{"compound": "wurtzite GaN", "space_group": "P63mc", "system": "interstitial H, in its lowest form at each charge", "method": "r2SCAN meta-GGA", "remark": "not checked against measurements", "relaxation volume (charge -1, Fermi level at the valence band top) [Å³]": 3.8, "relaxation volume (charge -1, Fermi level at the conduction band bottom) [Å³]": -1.9, "slope of the formation energy with tensile biaxial strain in the (001) plane (charge -1, Fermi level at the valence band top) [meV/%]": -7, "slope of the formation energy with tensile strain under uniaxial stress along [100] (charge -1, Fermi level at the valence band top) [meV/%]": -2}